RPBE on rescaled rev-vdW-DF2 geometries predicts that Ag in place of one Al atom 4.7 Å below the Al(111) surface (remark: the same calculation in rev-vdW-DF2 missed its lab check on pure metals) has a substitution energy (Ag taken from solid Ag, Al returned to solid Al) of 0.16 eV.
HSE predicts that (Zn, Ge)-codoped w-AlN with Zn on 8.33% and Ge on 8.33% of cation sites (stress-free, one quasi-random Al40Zn4Ge4N48 cell) (remark: not checked against measurements) has a lattice constant a of 3.119 Å and a lattice constant c of 5.011 Å.
r²SCAN predicts that InAs (F-43m) with Zn on 3.7% of the In sites (6.6×10²⁰ cm⁻³) (periodic array of neutral dopants, at the undoped r2SCAN+rVV10 lattice, site symmetry -43m) (remark: not checked against measurements) has a mean nearest-neighbor distance of Zn of 2.484 Å, a displacement of Zn from the lattice site of 0.00 Å and a mean nearest-neighbor distance of the replaced atom in the undoped host of 2.634 Å.
harmonic transition-state theory on rev-vdW-DF2 predicts that the elementary step SiH₂Cl* → SiHCl* + H* on the Si-terminated (011) surface of IrSi (axes b < a < c) (remark: this method missed its lab check on barriers) has a log10 of the forward rate constant in s⁻¹ (200 °C) of 10.9, a log10 of the forward rate constant in s⁻¹ (300 °C) of 11.4, a log10 of the forward rate constant in s⁻¹ (400 °C) of 11.7 and a log10 of the backward rate constant in s⁻¹ (300 °C, per site at unit coverages) of 8.9.
CCSD(T)//ωB97X-D3(BJ) gives the gas-phase dissociative ionization e⁻ + AlH3(thf) → AlH3⁺ + THF + 2 e⁻ (thf: tetrahydrofuran) (remark: not checked against measurements) a thermochemical threshold energy at 0 K of 11.55 eV.
PBEsol ΔSCF on r²SCAN+rVV10 geometries gives an F atom (in F4H2NW; bonded to W) of the adsorbed product of the step N-WF5* + NH3 → N-WF4(NH2)* + HF (earlier: WF6 binds at N-H and loses F as HF) on β-Si₃N₄(0001) surface with 6.0 NH₂ and 6.0 NH groups per nm² (coverage 0.67 per nm²) (remark: its lab check passed, but had no case like this; the product may have lower forms) a core-level F 1s binding energy (from the vacuum level of the adsorbate-free surface, calibrated to one measured line) of 687.42 eV.
GGA-PBEsol gives B substituting for Si at the coincidence interface of C54 TiSi2(001) with Ta-terminated WC-type TaN(0001) (one solute atom per 1.38 nm², matched at 7:19 surface cells, rotated by 4.2°, TaN strained by -1.2% and -1.8%, with a the shortest axis and c the longest) (remark: the same calculation in r2SCAN missed its lab check; an idealized interface, with no sites tried inside the TaN; the conductor would break within itself first) a Rice-Wang change in the work of separation per solute atom (negative if embrittling) (solute on the TaN fracture surface) of 0.67 eV.
rev-vdW-DF2 predicts that the reaction OSiO* → SiO* + O* on Si-terminated NiSi2(111) (remark: this method missed its lab check) has an activation barrier from the adsorbed reactant of 1.89 eV.
HSE06 ΔSCF on r²SCAN+rVV10 geometries gives an F atom (no bond to the surface; accepting 3 H bonds from N) of reacted XeF2 (split into Xe (with no bond to the surface), F (with no bond to the surface) and F (on Al)) on AlN(0001), with NH2 on three in four of the top Al atoms and NH3 on the rest (coverage 1.00 per nm²) (remark: not checked against measurements; the slab has an unscreened polarization field; other products may be lower) a core-level F 1s binding-energy shift (relative to F bonded to Xe in gaseous XeF2) of -5.21 eV.
B3LYP-D4/C-PCM predicts that the 2nd TS of Si-O scission in SiO₂ wet etching (etchant NH₃, water solvent, cluster model Si(OH)₃-OSi(OH)₃) (3 further explicit waters, etchant at 1 mol/L, associative path; at this point: Si-O breaks) has a Si-O distance (bond to the leaving group) of 2.655 Å and a magnitude of the imaginary frequency of 66 cm-1.
ωB97M-V//ωB97X-D3(BJ) predicts that O⁺ loss from the rearranged gas-phase NiOI⁺ ion to give NiI (remark: not checked against measurements; the double hybrid and the other functionals disagree; spin-contaminated; lacks the spin-orbit correction) has a dissociation energy at 0 K of 7.45 eV.
RPBE on r²SCAN geometries gives substitutional Si on the W site in amorphous WN (mean over sites) (remark: not checked against measurements; a learned potential made the glass; some hops don't start from their lowest state; some hops differ from the host atom's; sites were chosen for an easy hop of the host's atom) a binding energy to a neighbouring W vacancy (positive if they attract) of 0.12 eV and an activation energy of the vacancy hop relative to W's own (barrier difference less binding) of -1.04 eV.
B3LYP-D4/C-PCM with no outer waters predicts that [Al(HSO₃)(OH)(H₂O)₄]+ in water (octahedral, singlet, ligand bound by 1 O, protonated at O; ligand, in any protonation state: sulfite) has a O-H bond length of the most positive H of 0.972 Å, a zero-point energy of 363.2 kJ/mol and a coordination number of Al of 6.
r²SCAN ΔSCF on r²SCAN+rVV10 geometries gives a C atom (in C9H24HfN3; bonded to 2 H, N and C; one of 3 alike) of the adsorbed product of the step Si-H* + Hf(NEtMe)4 → Si-Hf(NEtMe)3* + HNEtMe on Si(111), with one H on each top Si atom (coverage 0.87 per nm²) (remark: not checked against measurements; the product may have lower forms) a core-level C 1s binding-energy shift (relative to C bonded to 2 H, N and C in gaseous Hf(NEtMe)4) of 0.06 eV, an initial-state part of the C 1s shift (relative to C bonded to 2 H, N and C in gaseous Hf(NEtMe)4) of 1.10 eV and a final-state (screening) part of the C 1s shift (relative to C bonded to 2 H, N and C in gaseous Hf(NEtMe)4) of -1.04 eV.
HSE06 on r²SCAN geometries gives an O atom (neighbours Zn at 1.88 Å (which has 4 O), In at 2.07 Å (5 O), In at 2.13 Å (5 O); 2.49 Å from the defect) at interstitial H (charge -1; as H on metal; nearest metals Zn at 1.6 Å, In at 2.1 Å, In at 3.1 Å, In at 3.6 Å and Zn at 3.6 Å) in indium zinc oxide (amorphous, 2 In per 1 Zn) (remark: such values missed their lab check; a learned potential made the glass; usually not the lowest form at this charge) a quadrupole coupling C_Q of ¹⁷O of 5.53 MHz and a field-gradient asymmetry η of 0.41.
r²SCAN gives Ir in Fm-3m (in shear on (001) along [110], other stresses relaxed) (remark: past the first instability in r2SCAN) a shortest Ir-Ir distance (among the unstrained crystal's neighbours, at the highest stress) of 2.62 Å and a longest Ir-Ir distance (among the unstrained crystal's neighbours, at the highest stress) of 2.95 Å.
r²SCAN+rVV10 predicts that dichlorobis(cyclopentadienyl)hafnium adsorbed on a full inhibitor layer of bis(dimethylamino)dimethylsilane (bound by SiMe2(NMe2)2 → SiC6H17N2* + ½ H2; 1.9 per nm²), less one molecule per cell, on clean Ru(0001) (1.57 nm² cell) (remark: not checked against measurements) has a molecular adsorption energy (negative if bound) of -1.23 eV.
DD-PBE0 on HSE06 geometries gives a pair made of a vacancy on the O sublattice and a Mg atom occupying a Hf lattice site in monoclinic hafnium(IV) oxide (charge -1, spin 1/2, on the O site with 3 Hf at a mean 2.08 Å, about C1 symmetry) a net spin on all the Hf atoms of 0.61 electrons, a net spin on all the Mg atoms of 0.07 electrons and a net spin on all the O atoms of 0.32 electrons.
RPBE ΔSCF on r²SCAN+rVV10 geometries predicts that a Cl atom (in Cl2MoO; bonded to Mo) of the adsorbed product of the step MoO2Cl2 → MoOCl2* + O* on clean Co(0001) (coverage 1.19 per nm²) (remark: its lab check passed, but had no case like this; the product may have lower forms) has a core-level Cl 2p3/2 binding energy (from the Fermi level, calibrated to one measured line) of 198.25 eV.
r²SCAN-D4//PBE0-D3(BJ) predicts that the gas-phase reaction GeMe3(NEt2) → GeMe2(NEt2) + Me has a bond dissociation enthalpy at 298 K of 289.9 kJ/mol.
optB88-vdW//r²SCAN+rVV10 predicts that a full inhibitor layer of pyridine (bound by pyridine → pyridine*) on hydroxylated m-ZrO₂(1̄11) surface (4.5 bridging OH/nm²) (1.33 nm² cell, 3.8 molecules per nm²) (remark: r2SCAN+rVV10 missed its lab check on layers' densities and losses; this layer may not form) has a mean reaction energy per molecule of -1.24 eV and a reaction energy of putting back the most weakly held molecule of -1.13 eV.
B2GP-PLYP-D3(BJ)//ωB97X-D3(BJ) predicts that the gas-phase ion-pair formation e⁻ + FeCpCl → FeCl⁺ + Cp⁻ + e⁻ (remark: not checked against measurements) has a thermochemical threshold energy at 0 K of 9.93 eV.
r²SCAN-D4//ωB97X-D3(BJ) predicts that gaseous BH2(CF3) (name: (trifluoromethyl)borane) has an adiabatic ionization energy of 11.27 eV.
PBEsol (partly with r²SCAN force constants) + T-matrix and Boltzmann transport predicts that a Pt atom occupying a C lattice site in zinc-blende carborundum (charge +1, 1 unpaired electron, no free-carrier scattering) (remark: the same calculation in r2SCAN missed its lab check on dopants that give free carriers; the defect's scattering is probably a little low; leaves out scattering by the defect's spin or reorientation; rough, as it's largely extrapolated to long waves; from a small supercell, whose images affect the defect strongly; rough, as it relaxed to another structure than r2SCAN's; that move may be an artifact of one k-point; rough, as its distortion may be an artifact of one k-point) has a lattice thermal conductivity at 300 K (1e21 defects/cm³) of 33.5 W/(m K).